First-principles data

crystal  symmetry  system  theory  result
ordered ScIn<sub>0.5</sub>Ga<sub>0.5</sub>O<sub>3</sub>  P-3m1, #164  +1.6% equibiaxial strain in (0001)  PW91  theoretical smallest valence-to-conduction band gap at the same k-point 1.967 eV
fluorite-type CoSi<sub>2</sub>  -  -  PET-OMat-S (machine-learned potential)  lowest optical-branch frequency at the BZ center (negative for an imaginary mode) 319.7 cm-1